[DD-r²SCANH with spin-orbit coupling] Tl2GeS4 [#14]: theoretical VBM–CBM gap = 2.8 eV
[r²SCANh] GeWO5 [#2]: theoretical VBM–CBM gap = 4.1 eV
[r2SCAN meta-GGA] Li3Pd4Be16Al [#160]: theoretical VBM–CBM gap = 0.0 eV
[r2SCAN meta-GGA] NaPd3Hg5 [#39]: theoretical VBM–CBM gap = 0.0 eV
[HSE06 hybrid DFT] NbVTe2Cl6O2F8 [#8]: theoretical VBM–CBM gap = 4.1 eV
[rev-vdW-DF2] (SOF3)(BF4) [#156]: theoretical VBM–CBM gap = 3.6 eV
[GW (G0W0@r²SCAN)] BeSiS3 [#53]: theoretical VBM–CBM gap = 4.0 eV
[HSE06 hybrid DFT] Cs2SnGeTe4 [P21/c]: theoretical VBM–CBM gap = 1.8 eV